At the DFT-HSE06 level, Fe substituting for Co (12-fold site) in Co4N in Pm-3m (1 in 32) shows a net spin moment of the cell of 57.58 μB and a largest spin moment on one atom of 3.444 μB.

According to r²SCAN+D3(BJ)-ATM, Hf substituting for Bi (site 2 of 2) in BiTaO4 in P-1 (1 in 4) has a substitution energy of -4.3 eV.

At the MACE-MPA-0 (machine-learned potential) level, MgCd3Zn2Te2Se4 in Cm, #8 shows a transverse speed of sound in a polycrystal of 1.792 km/s and an elastic Debye temperature of 193.5 K.

At the DFT-HSE06 level, Sr3In4Ge2(110) surface in C2/m, #12 (12.9 Å thick film) (remark: doubtful: it includes the strain energy of another functional's geometry) shows a surface energy of 0.7 J/m2.

At the DFT-PBEsol level, Cs2TlCl5 in I4mm, #107 shows a calculated gap between filled and empty levels of 2.210 eV.

According to MACE-MPA-0 (machine-learned potential), a neutral Ga monovacancy in Hf5Ga2N3 in R-3m, #166 (40 atoms per supercell, pure elements as reference) has a formation energy of 2.1 eV.

According to DFT-HSE06, Tb2BiO2(100) surface in I4/mmm, #139 (5.8 Å thick film) (remark: doubtful: this k-mesh is coarse for a metal) has a work function of 3.0 eV.

At the DFT-PBEsol level, a Pb atom occupying a Mg lattice site (site 1 of 2) in CaMg6La in P-6m2, #187 (1 of 36 replaced) shows a density of states within about 0.4 eV of the Fermi level of 0.742 states/eV per atom.

According to DFT-HSE06, the (100) surface of Pt3In in I4/mmm (8.1 Å film) has a calculated band gap of 0.0 eV. Experiment gives bulk Pt3In (Cu3Au type, Pm-3m) a band gap of 0 eV (a metal, no gap).

According to DFT-r2SCAN, MnNi2Al4 in R-3m has a density of states within about 0.4 eV of the Fermi level of 0.379 states/eV per atom, a spin polarisation near the Fermi level of -13.93 % and a largest spin moment on one atom of 3.367 μB.

According to DFT-r2SCAN, a neutral Rh vacancy in ScHfRhZn in F-43m (32-atom cell, from the pure elements) has a formation energy of 3.0 eV.

At the MGGAC level, the (100) surface of NaO in Immm (12.5 Å film) shows an electron affinity of 0.9 eV.